First-principles data

rhombohedral intermetallic NiCu<sub>2</sub>In<sub>4</sub> [R-3m, #166], biaxially strained by +3% in the (0001) plane, cell otherwise fixed
functional: r2SCAN
lowest optical phonon at the zone centre (negative if imaginary): 61.67 cm⁻¹

rhombohedral HfCoNiSi<sub>3</sub> (hafnium cobalt nickel silicide) [R3m, #160], pressure: 2 GPa
functional: PET-OMat-S (machine-learned potential)
lowest optical phonon at the zone centre (negative if imaginary): 107.7 cm⁻¹